At the r²SCAN level, RuIr2 in P-3m1, No. 164 shows a principal component of the electric field gradient at the ruthenium site of -0.35 ×10²¹ V/m², a magnitude of the Ru quadrupole coupling constant of 3.90 MHz, a position of the highest-frequency peak in the ruthenium NQR spectrum of 1.17 MHz, a principal component of the electric field gradient at the iridium site of 1.42 ×10²¹ V/m² and a η_Q(Ir) of 0.00.

According to r²SCAN, IrPt2Al3 in P4/mmm has a principal component of the electric field gradient at the iridium site of 15.2 ×10²¹ V/m², a η_Q(Ir) of 0.00, a magnitude of the Ir quadrupole coupling constant of 300 MHz, a position of the highest-frequency peak in the iridium NQR spectrum of 150 MHz, a principal component of the electric field gradient at the platinum site of 6.77 ×10²¹ V/m² and a η_Q(Pt) of 0.00.

At the r²SCAN level, SrAu2Sn in P6_3/mmc, No. 194 shows a principal component of the electric field gradient at the gold site of 13.6 ×10²¹ V/m² and a η_Q(Au) of 0.00.

According to r²SCAN+rVV10, HgNpSnCl6 in P312 has a principal component of the electric field gradient at the mercury site of -0.89 ×10²¹ V/m², a η_Q(Hg) of 0.00, a magnitude of the Hg quadrupole coupling constant of 8.30 MHz, a position of the highest-frequency peak in the mercury NQR spectrum of 4.15 MHz and a principal component of the electric field gradient at the tin site of 1.24 ×10²¹ V/m².

According to r²SCAN, PdAgAu in I4mm, No. 107 has a principal component of the electric field gradient at the gold site of 2.17 ×10²¹ V/m², a η_Q(Au) of 0.00, a magnitude of the Au quadrupole coupling constant of 28.7 MHz and a position of the highest-frequency peak in the gold NQR spectrum of 14.3 MHz.

According to r²SCAN, MgIr2Si2 in I4/mmm has a principal component of the electric field gradient at the iridium site of 5.97 ×10²¹ V/m² and a η_Q(Ir) of 0.00.

At the r²SCAN level, Hf3Co2Au in P4/mmm, No. 123 shows a principal component of the electric field gradient at the cobalt site of 0.23 ×10²¹ V/m², a η_Q(Co) of 0.00, a magnitude of the Co quadrupole coupling constant of 2.35 MHz, a position of the highest-frequency peak in the cobalt NQR spectrum of 0.503 MHz, a principal component of the electric field gradient at the gold site of -9.33 ×10²¹ V/m² and a η_Q(Au) of 0.00.

At the r²SCAN level, TiTaMn2Ir2Al2 in P-4m2, No. 115 shows a principal component of the electric field gradient at the iridium site of 3.51 ×10²¹ V/m², a η_Q(Ir) of 0.21, a magnitude of the Ir quadrupole coupling constant of 69.3 MHz and a position of the highest-frequency peak in the iridium NQR spectrum of 34.9 MHz.

At the r²SCAN level, Ti3NiIr2InAl2 in Amm2, No. 38 shows a principal component of the electric field gradient at the iridium site of 25.8 ×10²¹ V/m² and a η_Q(Ir) of 0.56.

At the r²SCAN level, CoNi5Pt6 in Cmmm shows a principal component of the electric field gradient at the cobalt site of 3.32 ×10²¹ V/m², a η_Q(Co) of 0.12, a magnitude of the Co quadrupole coupling constant of 33.8 MHz and a position of the highest-frequency peak in the cobalt NQR spectrum of 7.22 MHz.

According to r²SCAN+rVV10, LiTl2AuTe2 in Ibam, No. 72 has a principal component of the electric field gradient at the gold site of -2.87 ×10²¹ V/m², a η_Q(Au) of 0.41, a magnitude of the Au quadrupole coupling constant of 38.0 MHz and a position of the highest-frequency peak in the gold NQR spectrum of 19.5 MHz.

At the r²SCAN level, Mo6Ni3IrN2 in P2_1, No. 4 shows a principal component of the electric field gradient at the iridium site of 1.47 ×10²¹ V/m², a η_Q(Ir) of 0.68, a magnitude of the Ir quadrupole coupling constant of 29.1 MHz and a position of the highest-frequency peak in the iridium NQR spectrum of 15.6 MHz.